Task: estimate the rev-vdW-DF2 result for the reaction Ru(chd)(CO)3* + O* → Ru(CO)3* + cyclo[CH(O)CH2CH2CHCHCH]* on Ru(0001) precovered with 5.0 O per nm² (1.59 nm² cell, chd: 1,3-cyclohexadiene) (remark: this method missed its lab check on clean surfaces' barriers; the layer rearranges into a higher form than its reference, and a lower one may exist; only an estimate, as no saddle converged; the clean surface's cell may differ in width; the clean surface's value is doubtful).
Answer: energy of the transition state less that on the clean surface, both relative to the gas 1.45 eV